First-principles data

DFT-LDA run on Cd4SnS3Te2 (space group Cm), neutral Cd vacancy (site 2 of 4), 30-atom cell finished: DOS within ~0.4 eV of EF = 0.228 states/eV per atom
OFR2 run on tetragonal SrMg6Al2 (space group P4/mmm, #123), neutral interstitial B, 72-atom cell finished: DOS within ~0.4 eV of EF = 0.421 states/eV per atom